First-principles data

1. (100) face of silicon, 2×1 reconstructed and covered with one hydrogen per dimer atom, after 6.8 hydrogen atoms per square nanometer are swapped for chlorine, recoil ejection of SiCl from the surface, T = 0 K, supercell area 1.18 nm², one trajectory following a 9.526 eV outward normal recoil of the whole SiCl species, with its Si atom 1.94 Å deeper than the topmost atom and 3 Si–Si bonds to the surface: r2SCAN molecular dynamics kinetic energy of the SiCl centre-of-mass motion normal to the surface after 9.72 fs 8.56 eV, kinetic energy of the SiCl centre-of-mass motion normal to the surface after 20.19 fs 6.45 eV, kinetic energy of the SiCl centre-of-mass motion normal to the surface after 33.85 fs 3.97 eV, kinetic energy of the SiCl centre-of-mass motion normal to the surface after 50.62 fs 2.57 eV, kinetic energy of the SiCl centre-of-mass motion normal to the surface after 69.29 fs 1.84 eV, kinetic energy of the SiCl centre-of-mass motion normal to the surface after 91.66 fs 1.24 eV
2. a-SiO$_{2}$ with OH coverage of 4.1 nm⁻², C atom (in C12H33HfN4; bonded to 3 H and C; C-C 1.52 Å) of reacted Hf(NEtMe)4 (turned into C12H33HfN4 (with H from the slab, on O)), coverage 0.69 × 10¹⁴ cm⁻²: PBEsol ΔSCF on r2SCAN+rVV10 geometries (remark: not checked against measurements; one small patch, and a learned potential made the glass; the surface is metastable, as it has a lower form; other products may be lower) C 1s binding energy shift relative to C bonded to 3 H and one C in gas-phase Hf(NEtMe)4 0.02 eV